In<sub>4</sub>Ca<sub>5</sub>Sb<sub>5</sub> [No. 104] / r2SCAN+rVV10 / formation energy from the elements -0.8 eV per atom